gaseous GeMe2(CF3), name: dimethyl(trifluoromethyl)germanium; G0W0@ωB97X-D3(BJ)//ωB97X-D3(BJ) (remark: not checked against measurements); binding energy of occupied level 25 (counted from the highest, with levels of like energy grouped) 37.6 eV; binding energy of occupied level 26 (counted from the highest, with levels of like energy grouped) 40.0 eV